Computed values

hybrid DFT (HSE06) predicts that tetragonal garnet calcium metagermanate has a computed bandgap energy of 4.62 eV. r2SCAN+U, scaled to measurement gives MgCdBr4 (R-3m) a Mn²⁺ emission energy (r2SCAN+U) of 2.00 eV. GW (G0W0 from r2SCAN) predicts that tungsten trioxide (P21/c, no. 14) (start: r²SCAN) has a computed bandgap energy of 3.29 eV. Measurements on WO3 (phase not stated) find a band gap of 2.7 eV (indirect, approximate). DFT (r2SCAN) predicts that HfGeTe3 (Pnma, no. 62) has a density of 6.29 g/cc, an E_compound − E_competing phases of 30 meV/atom and an atomization energy per atom of 4.00 eV atom⁻¹. DFT (r2SCAN) gives DyNi4In6 (P-6m2, no. 187) a volume per atom of 18.3 Å^3/atom. hybrid DFT (HSE06) predicts that Pt3P2S8 (P-3m1, no. 164) has a computed bandgap energy of 3.19 eV. DFT (r2SCAN) gives the (100) surface of Bi2O2(TeO3) (Aem2) an ionisation energy of 5.73 eV. hybrid DFT (HSE06) predicts that LaP5 (P21/m) has a computed direct band gap of 1.34 eV and a computed band gap with SOC of 0.44 eV.